Calculated properties

ZnAg2SiTe4 (I-42m, tetragonal)
functional: r2SCAN+D4+SOC
electron band mass: 0.07 m₀